Computed values

* MoGeSi in I4mm, No. 107: r²SCAN density 7.67 g/cm³, energy above competing phases 58 meV/atom, cohesive energy 4.98 eV/atom, states at Fermi level 0.07 per eV per atom
* CdI2-type NiO2: r2SCAN+U density 4.89 g/cm³